{"formula": "sublimation Cu2(C10H22N3)2(s) → Cu2(C10H22N3)2(g) (C10H22N3 has SMILES CC(C)N=C([N-]C(C)C)NC(C)C)", "case": "molecular crystal, space group C2/c, 2 formula units per primitive cell", "xc": "rev-vdW-DF2", "remark": "this method missed its lab check on differences between like compounds; this functional's sublimation energies depend on the pseudopotentials", "static sublimation energy (no vibrations) [kJ/mol]": 146.0, "sublimation enthalpy at 298 K (estimated as the static energy minus 2RT) [kJ/mol]": 141.0, "energy to separate the crystal into unrelaxed molecules [kJ/mol]": 155.2, "energy change of a free molecule on relaxing from its shape in the crystal [kJ/mol]": -9.2}
{"formula": "the sublimation Ir2(cod)2(OEt)2(s) → Ir2(cod)2(OEt)2(g)", "case": "molecular crystal, space group P2/c, 2 formula units per primitive cell", "xc": "r²SCAN+rVV10//rev-vdW-DF2", "remark": "the same calculation in rev-vdW-DF2 missed its lab check on differences between like compounds", "static sublimation energy (no vibrations) [kJ/mol]": 159.9, "sublimation enthalpy at 298 K (estimated as the static energy minus 2RT) [kJ/mol]": 155.0}
{"formula": "solid TiCl4", "case": "molecular crystal, space group P21/c, 4 formula units per primitive cell", "xc": "r²SCAN+rVV10//rev-vdW-DF2", "remark": "the same calculation in rev-vdW-DF2 missed its lab check on differences between like compounds", "static sublimation energy (no vibrations) [kJ/mol]": 53.4, "sublimation enthalpy at 298 K [kJ/mol]": 48.4}
{"formula": "solid V(acac)2O", "case": "molecular crystal, space group P-1, 2 formula units per primitive cell", "xc": "PBE0-D4//rev-vdW-DF2", "remark": "the same calculation in rev-vdW-DF2 missed its lab check on differences between like compounds", "static sublimation energy (no vibrations) [kJ/mol]": 132.9, "sublimation enthalpy at 298 K [kJ/mol]": 127.7, "D4 dispersion part of the static sublimation energy [kJ/mol]": 116.1}
{"formula": "solid Gd(iPr-guan)3", "case": "molecular crystal, space group P-1, 2 formula units per primitive cell", "xc": "r²SCAN+rVV10//rev-vdW-DF2", "remark": "the same calculation in rev-vdW-DF2 missed its lab check on differences between like compounds", "static sublimation energy (no vibrations) [kJ/mol]": 159.4, "sublimation enthalpy at 298 K [kJ/mol]": 156.1}
{"formula": "sublimation In2(C6H12NO)2(Me)4(s) → In2(C6H12NO)2(Me)4(g) (C6H12NO has SMILES CC([O-])=NC(C)(C)C)", "case": "molecular crystal, space group P-1, hypothetical packing copied from the Al analogue", "xc": "PBE0-D4//rev-vdW-DF2", "remark": "the same calculation in rev-vdW-DF2 missed its lab check on differences between like compounds", "static sublimation energy (no vibrations) [kJ/mol]": 109.6, "sublimation enthalpy at 298 K [kJ/mol]": 102.6, "D4 dispersion part of the static sublimation energy [kJ/mol]": 127.3}
{"formula": "solid Co(cod)(C5H5)", "case": "molecular crystal, space group P21/c, 4 formula units per primitive cell", "xc": "PBE0-D4//rev-vdW-DF2", "remark": "the same calculation in rev-vdW-DF2 missed its lab check on differences between like compounds", "static sublimation energy (no vibrations) [kJ/mol]": 89.7, "sublimation enthalpy at 298 K [kJ/mol]": 84.1, "D4 dispersion part of the static sublimation energy [kJ/mol]": 99.1}
{"formula": "sublimation 1/2 Al2(C8H15N2)2(Me)4(s) → AlC10H21N2(g) (C8H15N2 has SMILES CC(C)(C)N=C1CCC[N-]1)", "case": "molecular crystal, space group P21/c, 4 formula units per primitive cell", "xc": "PBE0-D4//rev-vdW-DF2", "remark": "the same calculation in rev-vdW-DF2 missed its lab check on differences between like compounds", "static sublimation energy (no vibrations) [kJ/mol]": 107.5, "sublimation enthalpy at 298 K (estimated as the static energy minus 2RT) [kJ/mol]": 102.6}
{"formula": "Os(C5H7O2)3(cr)", "case": "molecular crystal, space group P21/c, 4 formula units per primitive cell, hypothetical packing copied from the Ru analogue, an ordered model of a disordered crystal", "xc": "r²SCAN-D4//rev-vdW-DF2", "remark": "the same calculation in rev-vdW-DF2 missed its lab check on differences between like compounds", "static sublimation energy (no vibrations) [kJ/mol]": 136.9, "sublimation enthalpy at 298 K (estimated as the static energy minus 2RT) [kJ/mol]": 131.9, "D4 dispersion part of the static sublimation energy [kJ/mol]": 83.0}
{"formula": "sublimation Hf2(dmap)2(OiPr)6(s) → Hf2(dmap)2(OiPr)6(g)", "case": "molecular crystal, space group P-1, 2 formula units per primitive cell, hypothetical packing copied from the Zr analogue, an ordered model of a disordered crystal", "xc": "r²SCAN+rVV10//rev-vdW-DF2", "remark": "the same calculation in rev-vdW-DF2 missed its lab check on differences between like compounds", "static sublimation energy (no vibrations) [kJ/mol]": 171.8, "sublimation enthalpy at 298 K (estimated as the static energy minus 2RT) [kJ/mol]": 166.8}